monoclinic SnGeSb4S3Te5 (space group No. 6) | rev-vdW-DF2 | density 5.770 g/cm³ | mean distance to the nearest neighbour 2.808 Å | lattice constant a 7.051 Å | lattice constant b 4.149 Å | lattice constant c 14.17 Å | β of the conventional cell 101.3 °
HfTiBrCl7 (space group P1) | PBE+D3(BJ) | mean distance from Br to its nearest neighbour 2.619 Å
cubic InGa3Sb4 (space group No. 215), cadmium at the gallium position, 1 out of 12 | DFT-r2SCAN | lattice constant a 6.259 Å | mean distance from the doped site to its 4 nearest neighbours 2.783 Å | change in volume per atom 0.846 %
trigonal SnSi5 (space group No. 164), boron at the silicon position (site 4 of 5), 1 out of 30 | DFT-PBEsol | lattice constant a 3.908 Å | lattice constant c 19.59 Å | mean distance from the doped site to its 4 nearest neighbours 2.184 Å | change in volume per atom -2.386 %
orthorhombic WMoSe4 (space group No. 51) | PBE+D3(BJ) | energy of formation -0.62 eV per atom
trigonal AuCu3Sn4 (space group No. 164), (10-10) surface, film thickness 3.6 Å | DFT-PBEsol | surface energy 0.75 J/m²
orthorhombic ZrTi4N5 (space group No. 71) | DFT-PBEsol | density of states within about 0.2 eV of the Fermi level 0.397 states/eV per atom
rhombohedral InGaSe2 (space group No. 160), isolated sheet, thickness of 2 layers | PBE+D3 (remark: doubtful) | electron affinity 4.73 eV